First-principles data

[r²SCAN] CaZnOSe (space group P6₃mc), evaluated at temperature T = 300 K: median mean free path of heat-carrying phonons = 23 nm, median group velocity vg of the heat carriers = 2.5 km/s, median lifetime of heat-carrying phonons = 9.9 ps
[r²SCAN] LaMg2TaN4 (space group Pmn21), at 600 K: median mean free path of heat-carrying phonons = 44 nm, median group velocity vg of the heat carriers = 2.7 km/s, median lifetime of heat-carrying phonons = 13 ps
[r²SCAN+rVV10] Cu2BeSiTe4 (space group I-42m), at 600 K: median mean free path of heat-carrying phonons = 84 nm, median group velocity vg of the heat carriers = 2.0 km/s, median lifetime of heat-carrying phonons = 36 ps
[r²SCAN] La₄MgSi₃O₁₃ (space group P6₃), evaluated at temperature T = 300 K: median mean free path of heat-carrying phonons = 16 nm, median group velocity vg of the heat carriers = 2.8 km/s, median lifetime of heat-carrying phonons = 5.8 ps
[r²SCAN+rVV10] RhTeCl (space group C2/m), evaluated at temperature T = 300 K: median mean free path of heat-carrying phonons = 38 nm, median group velocity vg of the heat carriers = 2.0 km/s, median lifetime of heat-carrying phonons = 17 ps
[r²SCAN] baddeleyite-type tantalum oxynitride, evaluated at temperature T = 600 K: median mean free path of heat-carrying phonons = 26 nm, median group velocity vg of the heat carriers = 3.2 km/s, median lifetime of heat-carrying phonons = 7.5 ps
[r²SCAN+U] SrLaNiRuO₆ (space group Pc), evaluated at temperature T = 300 K: median mean free path of heat-carrying phonons = 60 nm, median group velocity vg of the heat carriers = 3.1 km/s, median lifetime of heat-carrying phonons = 14 ps
[r²SCAN] CaWO4 (space group I41/a), at 600 K: median mean free path of heat-carrying phonons = 4.9 nm, median group velocity vg of the heat carriers = 2.3 km/s, median lifetime of heat-carrying phonons = 2.1 ps
[r²SCAN] rhodium(III) sulfide (Rh₂S₃) (space group R3̄c), evaluated at temperature T = 300 K: median mean free path of heat-carrying phonons = 120 nm, median group velocity vg of the heat carriers = 3.3 km/s, median lifetime of heat-carrying phonons = 31 ps
[r²SCAN] Mn₂GeS₄ (space group Pnma), evaluated at temperature T = 300 K: median mean free path of heat-carrying phonons = 35 nm, median group velocity vg of the heat carriers = 2.7 km/s, median lifetime of heat-carrying phonons = 11 ps
[r²SCAN] erbium ruthenate (Er₂Ru₂O₇) (space group Fd3̄m), evaluated at temperature T = 300 K: median mean free path of heat-carrying phonons = 65 nm, median group velocity vg of the heat carriers = 3.1 km/s, median lifetime of heat-carrying phonons = 18 ps
[r²SCAN+U] YMnAlO₅ (space group Pbam), evaluated at temperature T = 600 K: median mean free path of heat-carrying phonons = 30 nm, median group velocity vg of the heat carriers = 4.3 km/s, median lifetime of heat-carrying phonons = 5.9 ps
[r²SCAN+rVV10] As2TeSe6 (space group C2/m), at 300 K: median mean free path of heat-carrying phonons = 23 nm, median group velocity vg of the heat carriers = 1.9 km/s, median lifetime of heat-carrying phonons = 11 ps
[r²SCAN+rVV10] AgSbS (space group Pnma), evaluated at temperature T = 300 K: median mean free path of heat-carrying phonons = 3.9 nm, median group velocity vg of the heat carriers = 1.3 km/s, median lifetime of heat-carrying phonons = 3.0 ps
[r²SCAN] δ-Ni2Al3 (space group P-3m1), at 600 K: median mean free path of heat-carrying phonons = 22 nm, median group velocity vg of the heat carriers = 4.1 km/s, median lifetime of heat-carrying phonons = 4.6 ps
[r²SCAN+rVV10] AlPSe3S (space group P1), at 600 K: median mean free path of heat-carrying phonons = 20 nm, median group velocity vg of the heat carriers = 2.1 km/s, median lifetime of heat-carrying phonons = 8.6 ps